Simulation summary

* Pb8SSe7 in P-6m2: HSE06 hybrid DFT mean atomic volume 35.5 Å³ per atom
* W6CoPtNi4 in Amm2, #38, -3% (100) biaxial strain: r2SCAN meta-GGA mean atomic volume 12.9 Å³ per atom